Computed values

The etch step (*Si)2SiBr2 + Br(g) → (*Si)SiBr3 + *Si• (Br• breaking the Si-Si back bond; once the site has reacted with 1 Br2) on Si(100)-(2×1), with one Br on each dimer atom (1.18 nm² cell) was studied in HSE06-D3(BJ)//r2SCAN+rVV10 with a ωB97M-V cluster correction (remark: not checked against measurements; includes the strain of a crowded layer; its electronic state is in doubt; one ligand starts as a bridge to another atom; other bonds change too; without the halogen atom's spin-orbit coupling), where its adsorption energy before reaction (negative if bound) equals -0.33 eV. Within HSE06-D3(BJ)//r2SCAN+rVV10, the ligand transfer F* + AlCl(CH3)2 → CH3* + AlFCl(CH3), which hands CH3 to a top Si atom (originally bonded to 3 O and 1 F) on amorphous SiO2 with 4.1 F/nm² (cell area 1.45 nm²) (remark: not checked against measurements; one patch of a glass that a learned potential made) is found to have an adsorption energy before reaction (negative if bound) of -0.83 eV, a reaction energy (from the separated reactants to the separated products) of -0.55 eV, a reaction energy (from the separated reactants to the adsorbed products, before desorption) of -1.26 eV and a desorption energy of the gaseous product of 0.70 eV. The ligand transfer F* + Hacac → acac* + HF, which hands acac to a top Ga atom (originally bonded to 3 F and 2 O) on fluorinated beta-Ga2O3(010), 11.6 F/nm² (cell area 1.37 nm²) was studied in rev-vdW-DF2//r2SCAN+rVV10 (remark: not checked against measurements; the surface is metastable, as it has a lower form), where its adsorption energy before reaction (negative if bound) equals -1.69 eV, its reaction energy (from the separated reactants to the separated products) equals -0.63 eV, its reaction energy (from the separated reactants to the adsorbed products, before desorption) equals -1.22 eV, its desorption energy of the gaseous product equals 0.58 eV and its reaction energy (from the separated reactants to the separated products, in the surface's lowest form found) equals -0.87 eV. Within HSE06-D3(BJ)//r2SCAN+rVV10, the reaction SiCl3CH3(g) → SiCl2CH3* + Cl* (dissociative adsorption) at two neighbouring top atoms (bare Si and bare Si) on otherwise H-covered 4H-SiC(0001) (0.98 nm² cell) (remark: not checked against measurements; a structure isn't fully relaxed; its electronic state is in doubt) is found to have an adsorption energy before reaction (negative if bound) of -0.48 eV. The etch step (*NH)(*O)SiF2 + H2O(g) → (*O)SiF2(OH) + *NH2 (H2O breaking the Si-N back bond; once the site has reacted with 1 HF) on amorphous Si2N2O surface with 1.7 NH2/nm², 3.4 OH/nm² and 3.4 NH/nm² (at the Si that starts bonded to F at 1.58, F at 1.60, O at 1.62 and N at 1.68 Å, whose 1.68 Å bond breaks, 1.18 nm² cell) was studied in HSE06-D3(BJ)//r2SCAN+rVV10 (remark: not checked against measurements; one patch of a glass that a learned potential made; one site of one small amorphous model; the surface is metastable, as it has a lower form), where its adsorption energy before reaction (negative if bound) equals -0.62 eV and its reaction energy (from the separated reactants to the product, at the best site found) equals 0.70 eV. Within ωB97M-V//r2SCAN+rVV10, the ligand transfer F* + HCOOH → HCOO* + HF, which hands HCOO to the added Al atom (originally bonded to 5 F) on α-AlF3 (01-12) surface with one additional AlF3 unit on it (cell area 1.92 nm²) (remark: not checked against measurements) is found to have an adsorption energy before reaction (negative if bound) of -2.09 eV, a reaction energy (from the separated reactants to the adsorbed products, before desorption) of -0.96 eV and a reaction energy (from the separated reactants to the separated products, in the surface's lowest form found) of -0.28 eV. Within rev-vdW-DF2//r2SCAN+rVV10, the ligand transfer F* + NbCl5 → Cl* + NbFCl4, which hands Cl to a top Zn atom (originally bonded to 4 F and 1 O) on fluorine-passivated wurtzite ZnO(10-10) with 11.9 fluorine atoms per nm² (cell area 1.34 nm²) (remark: not checked against measurements; a ligand has nearly transferred in the adsorbed state; the surface is metastable, as it has a lower form) is found to have an adsorption energy before reaction (negative if bound) of -1.32 eV. Within r2SCAN+rVV10, the etch step (*Ge)(*Si)SiF2 + HF(g) → (*Si)SiF3 + *GeH (HF breaking the Si-Ge back bond; once the site has reacted with 1 F2) on Si0.5Ge0.5(100)-(2×1), with one F on each dimer atom (Si site starting with two Si–F bonds (1.59, 1.59 Å), one Si–Si bond (2.34 Å) and one Si–Ge bond (2.38 Å), 1.22 nm² periodic cell) (remark: not checked against measurements; one random arrangement of the alloy) is found to have an adsorption energy before reaction (negative if bound) of -0.54 eV and a reaction energy (from the separated reactants to the product) of -1.11 eV. Within RPBE//r2SCAN+rVV10, the etch step CH3F(g) → CH3 (on 1 O) + F (on 1 Sn) (CH3F breaking its C-F bond) on bare rutile SnO2(110) (1.29 nm² cell) (remark: not checked against measurements; sensitive to the slab's thickness) is found to have an adsorption energy before reaction (negative if bound) of -0.17 eV and a reaction energy (from the separated reactants to the product) of -1.28 eV. The reaction SiH3(g) + Cl* → SiH3Cl(g) (abstraction by a radical) at a surface Ge atom on Cl-covered Ge(001)-2×1 (2.56 nm² cell) was studied in rev-vdW-DF2//r2SCAN+rVV10 (remark: not checked against measurements; an electron probably moves on adsorption; the surface has already gained unpaired spins), where its adsorption energy before reaction (negative if bound) equals -1.01 eV. Within rev-vdW-DF2//r2SCAN+rVV10, the reaction O-Hf(NEtMe)3* + O3 → O-Hf(NEtMe)2(NMeCHMe-OOOH)* (oxidant's insertion; following O-H* + Hf(NEtMe)4 → O-Hf(NEtMe)3* + HNEtMe; the grafted Hf is bonded to two O of the surface) on hydroxylated monoclinic HfO2(-111) with 2.3×10¹⁴ cm⁻² terminal and 2.3×10¹⁴ cm⁻² bridging OH groups (surface supercell of 1.31 nm²) (remark: not checked against measurements; an electron probably moves on adsorption; its electronic state is in doubt; other bonds change too; the surface has already gained unpaired spins) is found to have an adsorption energy before reaction (negative if bound) of -1.34 eV. The reaction N-Hf(NMe2)3* + NH3 → N-Hf(NH2)(NMe2)2* + HNMe2 (co-reactant's ligand exchange; following N-H* + Hf(NMe2)4 → N-Hf(NMe2)3* + HNMe2; the grafted Hf is bonded to one NH and one NH2 of the surface) on β-Si3N4(0001) with 6.0 NH2 and 6.0 NH per nm² (1.50 nm² cell) was studied in rev-vdW-DF2//r2SCAN+rVV10 (remark: not checked against measurements), where its adsorption energy before reaction (negative if bound) equals -0.66 eV, its reaction energy (from the separated reactants to the separated products) equals 0.07 eV, its reaction energy (from the separated reactants to the separated products, at the best site found) equals -0.04 eV, its reaction energy (from the separated reactants to the adsorbed products, before desorption) equals -0.13 eV and its desorption energy of the gaseous product equals 0.21 eV. The ligand transfer F* + BCl3 → Cl* + BFCl2, which hands Cl to a top Zr atom (originally bonded to 5 F and 3 O; already with 2 Cl in place of as many F) on F-terminated m-ZrO2(-111) (18.0 F nm⁻²) (cell area 1.33 nm²) was studied in r2SCAN+rVV10 (remark: not checked against measurements; the starting surface has a lower form; the surface is metastable, as it has a lower form), where its adsorption energy before reaction (negative if bound) equals -0.50 eV. Within RPBE//r2SCAN+rVV10, the reaction AlCl3 → AlCl2* + Cl* (dissociative adsorption) on clean Mo(110) (surface supercell of 1.12 nm²) (remark: not checked against measurements) is found to have an adsorption energy before reaction (negative if bound) of -1.30 eV. The etch step *In + *PH2 + HCl(g) → *In-Cl + PH3(g) (HCl turning PH2 into PH3; once the site has reacted with 2 HCl) on bare InP(110) (1.47 nm² cell) was studied in r2SCAN+rVV10 (remark: not checked against measurements; the reference surface relaxed to a lower form), where its adsorption energy before reaction (negative if bound) equals -0.76 eV, its reaction energy (from the separated reactants to the separated products) equals -0.26 eV, its reaction energy (from the separated reactants to the separated products, at the best site found) equals -0.57 eV and its reaction energy (from the separated reactants to the adsorbed products, before desorption) equals -0.39 eV. The reaction PH3(g) → PH2* + H* (dissociative adsorption; PH2 goes to the Ga atom and H to the As atom) at two bonded surface atoms (bare Ga and bare As) on clean In0.5Ga0.5As(110) (1.46 nm² cell) was studied in r2SCAN+rVV10 (remark: not checked against measurements; one random arrangement of the alloy), where its adsorption energy before reaction (negative if bound) equals -0.76 eV and its reaction energy (from the separated reactants to the product) equals -0.51 eV. The reaction Ge2H6(g) → GeH3* + GeH3* (dissociative adsorption) at the two atoms of one dimer (bare Si and bare Si) on H-covered silicon (001) surface with 2×1 periodicity, apart from the reaction site, containing one Sn atom in the nearest like top-layer site not bonded to the reaction site (surface supercell of 2.36 nm²) was studied in RPBE//r2SCAN+rVV10 (remark: not checked against measurements), where its adsorption energy before reaction (negative if bound) equals 0.25 eV and its reaction energy (from the separated reactants to the product) equals -1.82 eV. Within r2SCAN+rVV10, the reaction SiH3CH3(g) → SiH2CH3* + H* (dissociative adsorption) at the two atoms of one dimer (bare Si and bare Si) on clean Si0.75Ge0.25(001) 2x1 (surface supercell of 2.41 nm²) (remark: not checked against measurements; one random arrangement of the alloy) is found to have an adsorption energy before reaction (negative if bound) of -0.69 eV and a reaction energy (from the separated reactants to the product) of -2.30 eV. Within rev-vdW-DF2//r2SCAN+rVV10, the reaction Ga(CH3)3(g) → Ga(CH3)2* + CH3* (dissociative adsorption; Ga(CH3)2 goes to the N atom and CH3 to the Ga atom) at two bonded surface atoms (bare Ga and bare N) on clean GaN(10-10) under +3.0% biaxial strain (surface supercell of 1.40 nm²) (remark: not checked against measurements) is found to have an adsorption energy before reaction (negative if bound) of -1.27 eV and a reaction energy (from the separated reactants to the product) of -2.20 eV.